[HSE] Sc8As4S3 [C2/m]: density of states within about 0.4 eV of the Fermi energy = 0.338 states/eV per atom
[r2SCAN+rVV10] ScNbCo4 [F-43m]: density of states within about 0.4 eV of the Fermi energy = 1.200 states/eV per atom
[BEEF-vdW] V3RuTe6 [R-3] (remark: not the ground state): density of states within about 0.4 eV of the Fermi energy = 0.879 states/eV per atom, spin polarisation of the electronic states near the Fermi level = 69.52 %, largest local spin magnetic moment μ_spin = 1.979 μ_B
[r2SCAN+SOC] CaMo6S8 [R-3], Se atom occupying a S lattice site (next to 1 Ca and 3 Mo), 1 in 16: density of states within about 0.4 eV of the Fermi energy = 0.501 states/eV per atom
[HSE12s] MgHfCu4 [F-43m], Co atom occupying a Cu lattice site, 1 in 16: density of states within about 0.4 eV of the Fermi energy = 0.397 states/eV per atom
[GGA-PBEsol] MgAu6Ge [P4/mmm], Sn atom occupying a Ge lattice site, 1 in 4: density of states within about 0.4 eV of the Fermi energy = 0.361 states/eV per atom
[GGA-PBEsol] K2FeRuO6 [R-3m]: density of states within about 0.4 eV of the Fermi energy = 0.445 states/eV per atom, spin polarisation of the electronic states near the Fermi level = -2.89 %, largest local spin magnetic moment μ_spin = 2.894 μ_B
[r²SCAN] Y3IrPtAgIn3 [P3], Ni atom occupying a Pt lattice site, 1 in 6: density of states within about 0.4 eV of the Fermi energy = 0.534 states/eV per atom
[MVS] NiAg2Al3 [P-6m2], neutral Ni vacancy defect, 24-atom cell: density of states within about 0.4 eV of the Fermi energy = 0.267 states/eV per atom
[r²SCAN] Hf2Pt9Zn [P4/mmm]: density of states within about 0.4 eV of the Fermi energy = 0.497 states/eV per atom
[HSE03] RuO3 [P6_322], Cl atom occupying an O lattice site, 1 in 18: density of states within about 0.4 eV of the Fermi energy = 0.399 states/eV per atom
[HSE] Ca2InBi5 [I4/mmm], neutral Ca-on-In antisite, 32-atom cell: density of states within about 0.4 eV of the Fermi energy = 0.448 states/eV per atom
[WC] Zr3FeAl3Si2 [P-62m], Hf atom occupying a Zr lattice site, 16.7% Hf: density of states within about 0.4 eV of the Fermi energy = 0.627 states/eV per atom
[MS-B86bl] Nb3Fe7CoAl [P3m1] (remark: not the ground state): density of states within about 0.4 eV of the Fermi energy = 0.942 states/eV per atom, spin polarisation of the electronic states near the Fermi level = -3.06 %, largest local spin magnetic moment μ_spin = 2.045 μ_B
[HISS] BaAuGe [P6_3/mmc]: density of states within about 0.4 eV of the Fermi energy = 0.632 states/eV per atom
[r²SCAN] Cu4In3Sn [Pmm2], neutral Sn vacancy defect, 32-atom cell: density of states within about 0.4 eV of the Fermi energy = 0.316 states/eV per atom
[GGA-PBEsol] Ni2AgIn [P-3m1]: density of states within about 0.4 eV of the Fermi energy = 0.870 states/eV per atom, Voigt–Reuss–Hill shear modulus = 46.17 GPa, VRH Young's modulus = 123.2 GPa, second-order elastic constant C11 = 199.6 GPa, second-order elastic constant C12 = 106.0 GPa, second-order elastic constant C13 = 74.41 GPa
[r²SCAN] BaAu3Si [P2_1/m], Sn atom occupying a Si lattice site, 1 in 6: density of states within about 0.4 eV of the Fermi energy = 0.354 states/eV per atom
[vdW-DF-cx] Ta11MoIr12 [Cm]: density of states within about 0.4 eV of the Fermi energy = 0.745 states/eV per atom
[HSE] L12 FePt3 [Pm-3m], Sc substituting for Pt, 4.17% Sc (remark: not the ground state): density of states within about 0.4 eV of the Fermi energy = 0.389 states/eV per atom, spin polarisation of the electronic states near the Fermi level = -22.06 %, net spin magnetisation per cell = 38.67 μ_B, largest local spin magnetic moment μ_spin = 3.843 μ_B
[OFR2] Pd5AgAu2 [Cmmm]: density of states within about 0.4 eV of the Fermi energy = 1.157 states/eV per atom
[PBEsol+SOC] Sc2Mn2CoAl [C2/m]: density of states within about 0.4 eV of the Fermi energy = 0.990 states/eV per atom, largest local spin magnetic moment μ_spin = 0.784 μ_B, largest absolute orbital contribution to an atom's magnetic moment = 0.050 μ_B
[MS-PBEl] MoPt6Pd [P4/mmm], neutral Mo vacancy defect, 32-atom cell: density of states within about 0.4 eV of the Fermi energy = 1.022 states/eV per atom
[OFR2] Si2CGe [Pmm2]: density of states within about 0.4 eV of the Fermi energy = 0.106 states/eV per atom
[GGA-PBEsol] Ru2PtCuAl2 [P4/mmm], Pd atom occupying a Pt lattice site, 1 in 4: density of states within about 0.4 eV of the Fermi energy = 0.817 states/eV per atom
[WC] Ga3AlN3As [Cm], neutral F interstitial, 32-atom cell: density of states within about 0.4 eV of the Fermi energy = 0.055 states/eV per atom
[HSE12] Ba2Cu4GeSb3 [P-4m2]: density of states within about 0.4 eV of the Fermi energy = 0.263 states/eV per atom
[GGA-PBEsol] Zr4GaGeC2 [P-6m2]: density of states within about 0.4 eV of the Fermi energy = 0.334 states/eV per atom
[GGA-PBEsol] Cu3BiS4 [I-42m], Co atom occupying a Cu lattice site (site 1 of 2), 8.33% Co: density of states within about 0.4 eV of the Fermi energy = 0.554 states/eV per atom
[HSE] Y2Ir3AuSi4 [C222], neutral Si-on-Au antisite, 40-atom cell: density of states within about 0.4 eV of the Fermi energy = 0.404 states/eV per atom
[HSE] Sr8Pd5Au [I-4]: density of states within about 0.4 eV of the Fermi energy = 0.422 states/eV per atom
[GGA-PBEsol] CuAl2O4 [I4_1/amd], Mg atom occupying a Cu lattice site, 1 in 4: density of states within about 0.4 eV of the Fermi energy = 0.379 states/eV per atom, spin polarisation of the electronic states near the Fermi level = -74.50 %, net spin magnetisation per cell = 3 μ_B, largest local spin magnetic moment μ_spin = 0.633 μ_B